compound	space group	system	method	mean interatomic distance between molybdenum and its 12 nearest neighbouring atoms [angstrom]
MoNi$_4$V	Pmmn	2 + 2 superlattice	r2SCAN	2.546